Ca2CdSbBi in Cmc2_1 by HISS => calculated direct gap Eg,dir 0.773 eV, harmonic mean of the directional hole effective masses 0.146 m0